Crystal  Symmetry  Functional  ε′(633 nm)  Absorptive part ε2 of the complex permittivity for 633 nm light
Sc3RuRh2  P4/mmm  r²SCAN  -4.4  11
Ba2Au4Ge3Sb  P-4m2  r²SCAN  -1.7  12
Ni8Ge2As  Immm  r²SCAN  -7.7  16
In2GaTe4  I-42m  r2SCAN+rVV10  11  3.3